DFT results

With r2SCAN+rVV10, we obtain for the reaction SiCl2(g) + CH3* → CH2(SiHCl2)* (insertion in a surface bond) at a surface Si atom on 4H-SiC(112̄0) passivated with hydrogen except at the sites involved (one C neighbour carrying H, 1.07 nm² slab cell) a Si-C distance at the transition state (a bond that the reaction forms) of 2.25 Å, a Si-H distance at the transition state (a bond that the reaction forms) of 1.49 Å, a C-H distance at the transition state (a bond that the reaction breaks) of 1.65 Å and a lower bound on the transition state's imaginary frequency of 1259 cm-1.